## elementary step H2* → 2H* on Rh(111) with an O precoverage of 11.9 × 10¹⁴ atoms/cm², A = 1.01 nm²
rev-vdW-DF2 results
remark: not checked against measurements
reaction energy (each species adsorbed separately): -0.13 eV

## adsorbate-free Si(001)-(2×1), reaction Si2H6(g) → Si2H5* + H* (dissociative adsorption; Si2H5 goes to the Ge atom and H to the Si atom) at neighbouring atoms of two dimers in one row (bare Si and bare Ge), surface supercell of 2.36 nm²
r2SCAN+rVV10 results
remark: not checked against measurements; a state with two lone dangling bonds may have a lower, spin-polarized form
reaction energy (from the separated reactants to the product): -2.09 eV

## dissociation of adsorbed CH2CH into CH2C* and H* on Al-terminated Al3Ti(110)
RPBE//rev-vdW-DF2 results
remark: not checked against measurements
reaction energy (each species adsorbed separately): 0.11 eV

## dissociation of adsorbed SiClF3 into SiClF2* and F* on Si-terminated TaSi2(10-12)
optB88-vdW//rev-vdW-DF2 results
remark: not checked against measurements
reaction energy (each species adsorbed separately): -0.30 eV

## amorphous hydrogenated silicon carbide (a-SiC:H) containing 42 at.% hydrogen (Si40C44H60 model), reaction Si-CH3 + HCl → Si-Cl + CH4 of one molecule with one Si-CH3 bond, at one 1.88 Å bond picked for a low transition state and as typical, with the attacked Si bonded to 4 C, and the leaving C to 3 H and 1 Si at angles of 106°, 108° and 120° to the bond
r2SCAN on r2SCAN+rVV10 geometries results
remark: the same calculation in r2SCAN+rVV10 missed its lab check on reaction energies; the glass is a bond-switching model
reaction energy (from the free gas and the empty glass, with the by-product removed to the gas, negative if favourable): -1.30 eV

## the reaction SiH2Cl* → SiH2* + Cl* on Mo/Si-terminated tetragonal MoSi2(110)
RPBE//rev-vdW-DF2 results
remark: not checked against measurements
reaction energy (each species adsorbed separately): -0.38 eV

## Zn(C2H5) + H → Zn + C2H6 (all species adsorbed on Ni(111))
r2SCAN+rVV10//rev-vdW-DF2 results
remark: this method puts whole depositions too far uphill
reaction energy (each species adsorbed separately): 0.06 eV

## stepped H-covered Si(001)-(2×1) with SB steps of the nonrebonded type, reaction SiHSiH3(g) + H* → SiH2(SiH3)* (insertion in a surface bond) at a surface Si atom at a step's edge, surface supercell of 4.73 nm²
ωB97M-V//r2SCAN+rVV10 results
remark: not checked against measurements; a structure isn't fully relaxed
reaction energy (from the separated reactants to the product): -2.36 eV

## conversion of adsorbed Ti(N(CH3)2)2Cl2 and Al(CH3)2 species into adsorbed Ti(N(CH3)2)2Cl and Al(CH3)2Cl species on γ-TiAl(110) with Al termination
optB88-vdW//rev-vdW-DF2 results
remark: this method puts whole depositions too far uphill
reaction energy (each species adsorbed separately): -0.11 eV

## clean (100) surface of TiN, reaction HBpin → B(pin)* + H* (HBpin = pinacolborane), supercell area of 1.16 nm²
RPBE//r2SCAN+rVV10 results
remark: not checked against measurements
reaction energy (from the separated reactants to the adsorbed products): 0.68 eV

## NHNH(ads) → NHN(ads) + H(ads) on the Ru(0001) surface
rev-vdW-DF2 results
remark: not checked against measurements
reaction energy (each species adsorbed separately): -0.15 eV

## reaction MoH(Cp)* → MoH* + (Cp)* on Si-terminated Mo3Si(110)
rev-vdW-DF2 results
remark: this method puts whole depositions too far uphill
reaction energy (each species adsorbed separately): 1.95 eV

## clean (111) surface of copper, reaction RuO4 → RuO3* + O* at a full inhibitor layer of 1-hexyne (bound by BuCCH → C6H9* + ½ H2; 6.1 per nm²), supercell area of 1.48 nm²
optB88-vdW//r2SCAN+rVV10 results
remark: not checked against measurements; the inhibitors move aside, over an unknown barrier
reaction energy (from the separated reactants to the adsorbed products): -1.22 eV

## reaction Mo((CH3)3CN)2Cl2* + B* → Mo((CH3)3CN)2Cl* + BCl* on Mo(110)
optB88-vdW//rev-vdW-DF2 results
remark: this method puts whole depositions too far uphill
reaction energy (each species adsorbed separately): 0.59 eV

## dissociation of adsorbed AlH(CH3)I into Al(CH3)I* and H* on Al-terminated Al3Ta(110)
optB88-vdW//rev-vdW-DF2 results
remark: this method puts whole depositions too far uphill
reaction energy (each species adsorbed separately): 0.65 eV

## reaction C2H2* → 2 CH* on Si-terminated C49-TiSi2(021) (axes a < c < b)
RPBE//rev-vdW-DF2 results
remark: not checked against measurements
reaction energy (each species adsorbed separately): -0.67 eV

## dissociation of adsorbed CH3NH into CH2NH* and H* on Si-terminated CoSi2(111)
optB88-vdW//rev-vdW-DF2 results
remark: not checked against measurements
reaction energy (each species adsorbed separately): 0.48 eV

## splitting of surface-bound HCN into surface-bound CN and one hydrogen adatom on the (001) face of beta-Mo2N terminated by molybdenum and nitrogen
rev-vdW-DF2 results
remark: not checked against measurements
reaction energy (each species adsorbed separately): -0.22 eV

## amorphous TiO2 with 4.1 OH per nm², reaction O-H* + Hf(NMe2)4 → O-Hf(NMe2)3* + HNMe2 (Hf(NMe2)4 = tetrakis(dimethylamido)hafnium) at a full inhibitor layer of 3-hexyne (bound by hexyne + H* → C6H11*; 2.7 per nm²), 1.46 nm² cell
rev-vdW-DF2//r2SCAN+rVV10 results
remark: not checked against measurements; one patch of a glass that a learned potential made
reaction energy (from the separated reactants to the separated products): -0.22 eV

## clean (0001) surface of cobalt, reaction Ru(tmm)(CO)3 → C7H5O3Ru* + H* (by C-H scission; Ru(tmm)(CO)3 = tricarbonyl(trimethylenemethane)ruthenium) at a full inhibitor layer of ethanol (bound by EtOH → C2H5O* + ½ H2; 5.4 per nm²), supercell area of 1.47 nm²
r2SCAN+rVV10 results
remark: not checked against measurements; the inhibitors move aside, over an unknown barrier
reaction energy (from the separated reactants to the adsorbed products): 0.79 eV

## clean (110) surface of tungsten, reaction [C5H14NSi]* + HfI4 → I* + [C5H14NSi]HfI3* at a full inhibitor layer of (dimethylamino)trimethylsilane (bound by SiMe3(NMe2) → SiC5H14N* + ½ H2; 2.0 per nm²), supercell area of 1.48 nm²
rev-vdW-DF2//r2SCAN+rVV10 results
remark: not checked against measurements
reaction energy (from the separated reactants to the adsorbed products): -0.29 eV

## RuCl(CO)3_ads → Ru(CO)3_ads + Cl_ads step on the Ru/Si-terminated surface of CsCl-type RuSi(110)
rev-vdW-DF2 results
remark: this method puts whole depositions too far uphill
reaction energy (each species adsorbed separately): 0.06 eV

## amorphous Ga2O3 network, reaction Ga-O + H2O → Ga-OH + H-O of one molecule with one Ga-O bond, one bond chosen as representative, 1.82 Å long, coordination 4 O at the attacked Ga and 3 Ga at the leaving O, angles to the bond at that O 119° and 133°
PBE0-D3(BJ) on r2SCAN+rVV10 geometries results
remark: the same calculation in r2SCAN+rVV10 missed its lab check on reaction energies; a learned potential made the glass; other bonds change too; the search is unsure in glasses with a metal; the attacked bond doesn't fully break
reaction energy (from the free gas and the empty glass, negative if favourable): -0.15 eV

## bare Ir(111), reaction Si2H6 → SiH3* + SiH3* (dissociative adsorption), 1.02 nm² cell
r2SCAN+rVV10 results
remark: not checked against measurements; other bonds change too
reaction energy (from the separated reactants to the product): -5.53 eV